* Cu4Nb3Ti4W (I4mm, #107): LDA (remark: doubtful: it includes the strain energy of another functional's geometry) formation energy referenced to the P4/nmm phases of TiWCu and TiNbCu -1.058 meV atom⁻¹